{"formula": "La2InGa2", "sg": "P4/mbm", "xc": "r2SCAN", "net spin moment [μB per atom]": 0.00}
{"formula": "thallium magnesium trifluoride", "sg": "R-3", "xc": "r2SCANh", "net spin moment [μB per atom]": 0.00}
{"formula": "Rb5AuP2", "sg": "R-3m", "xc": "r2SCAN+rVV10", "net spin moment [μB per atom]": 0.00}
{"formula": "Ce2ScSi2", "sg": "P4/mbm", "xc": "PBE", "net spin moment [μB per atom]": 0.27}